First-principles data

PET-OMat-S (machine-learned potential) run on CoNiGeSi (space group Pm) finished: heat of formation = -0.38 eV atom⁻¹